First-principles data

Crystal, Symmetry, System, Functional, Remark, Result
Cr substituting for B in free-standing single-layer h-BN, -, -, rev-vdW-DF2, the conduction band edge is a weakly bound state; such values missed their lab check, transition level below conduction band (+1/0) 4.50 eV; transition level below conduction band (0/-1) 0.13 eV
wurtzite GaN, P63mc, "Ni on Ga's site, charge 0, spin 3/2, about C3v symmetry, nucleus: Ni with 4 N at 1.94 to 1.95 Å, part of the defect and with the most spin", r2SCAN on HSE06 geometries, "transition-metal guests' couplings missed their lab check; much of the isotropic part may be the PAW potential's error; the orbital term is left out, and may be large", isotropic ⁶¹Ni hyperfine coupling a 50.8 MHz
interstitial H at the coincidence interface of Al3Sc(111) with Si-terminated 3C-SiC(111), -, "one solute atom per 1.16 nm², matched at 4:13 surface cells, rotated by 13.9°, SiC strained by 4.1% and 4.1%", r2SCAN, "not checked against measurements; an idealized interface, with no sites tried inside the SiC", segregation energy from an interstitial site in bulk Al3Sc (negative if bound) (most stable site) -0.96 eV
gas-phase dissociative electron attachment e⁻ + HfMe(OMe) → HfMe + OCH3⁻, -, -, ωB97M-V//ωB97X-D3(BJ), not checked against measurements, thermochemical threshold energy at 0 K 3.65 eV